DFT results

According to LAK on r²SCAN geometries, an O atom (bonded to 2 In and 1 Ga; 3.90 Å from the defect) at interstitial H (charge -1; as a hydroxyl; nearest metals Ga at 2.4 Å, Ga at 2.5 Å, In at 2.5 Å, Ga at 3.3 Å and Ga at 3.5 Å) in amorphous In-Ga-Zn oxide (In:Ga:Zn = 1:4:1) (remark: such values missed their lab check; a learned potential made the glass; the structure isn't a minimum in HSE06; metals trap two of the electrons, and in HSE06 such forms are almost never as stable as charge +1; includes a lasting rearrangement of the glass) has a C_Q(¹⁷O) of 4.58 MHz.
At the LAK on r²SCAN geometries level, an O atom (bonded to 2 Ga and 1 Zn; 2.86 Å from the defect) at interstitial H (charge -1; as H on metal; nearest metals Zn at 1.6 Å, Zn at 1.7 Å, Ga at 3.2 Å, Ga at 3.2 Å and Ga at 3.5 Å) in amorphous GaZnO_x (Ga/Zn = 1/1) (remark: such values missed their lab check; a learned potential made the glass; usually not the lowest form at this charge; includes a lasting rearrangement of the glass) shows a C_Q(¹⁷O) of 5.34 MHz.
At the HSE06 on r²SCAN geometries level, an O atom (bonded to 2 Ga and 1 Zn; 3.51 Å from the defect) at an O vacancy (charge 0; the missing O was bonded to 3 Ga; nearest metals Ga at 1.6 Å, Ga at 1.7 Å, Zn at 3.4 Å, Zn at 3.4 Å and Ga at 3.5 Å) in amorphous GaZnO_x (Ga/Zn = 2/1) (remark: such values missed their lab check; a learned potential made the glass; includes a lasting rearrangement of the glass) shows a C_Q(¹⁷O) of 5.86 MHz.
At the HSE06 on r²SCAN geometries level, an O atom (bonded to 3 In and 1 Ga at 2.04 to 2.22 Å) in amorphous In-Ga oxide (In:Ga = 3:1) (defect-free, quenched sample 5) (remark: such values missed their lab check; a learned potential made the glass) shows a C_Q(¹⁷O) of 2.74 MHz.
At the r²SCAN level, an O atom (bonded to 4 In; 3.95 Å from the defect) at an O vacancy (charge 0; the missing O was bonded to 3 In and 1 Zn; nearest metals Zn at 1.7 Å, In at 2.0 Å, In at 2.2 Å, In at 2.8 Å and Zn at 3.0 Å) in amorphous In-Ga-Zn oxide (In:Ga:Zn = 5:1:3) (remark: such values missed their lab check; a learned potential made the glass; it may ionize in a larger cell) shows a C_Q(¹⁷O) of -2.28 MHz and an EFG tensor asymmetry of 0.77.
According to HSE06 on r²SCAN geometries, an O atom (bonded to 4 Zn; 3.08 Å from the defect) at interstitial H (charge -1; as a hydroxyl; nearest metals Zn at 2.0 Å, Zn at 2.3 Å, Zn at 2.5 Å, Zn at 2.5 Å and Zn at 2.8 Å) in amorphous InZnO_x (In/Zn = 1/5) (remark: such values missed their lab check; a learned potential made the glass; it may ionize in a larger cell; metals trap two of the electrons, and in HSE06 such forms are almost never as stable as charge +1) has a C_Q(¹⁷O) of 3.31 MHz.
At the r²SCAN level, an O atom (bonded to 2 In and 2 Ga; 2.94 Å from the defect) at an O vacancy (charge +2; the missing O was bonded to 2 In and 2 Ga; nearest metals Ga at 2.2 Å, In at 2.4 Å, In at 2.5 Å, Ga at 3.0 Å and Ga at 3.3 Å) in non-crystalline In–Ga–Zn oxide with [In]:[Ga]:[Zn] = 2:3:1 (remark: such values missed their lab check; a learned potential made the glass) shows a C_Q(¹⁷O) of -1.85 MHz and an EFG tensor asymmetry of 0.68.
According to LAK on r²SCAN geometries, an O atom (bonded to 1 In and 2 Ga; 2.51 Å from the defect) at an O vacancy (charge +2; the missing O was bonded to 1 In and 2 Ga; nearest metals Ga at 2.4 Å, Ga at 2.6 Å, In at 2.6 Å, In at 3.0 Å and Ga at 3.1 Å) in amorphous InGaO_x (In/Ga = 1/5) (remark: such values missed their lab check; a learned potential made the glass; includes a lasting rearrangement of the glass) has a C_Q(¹⁷O) of 5.09 MHz.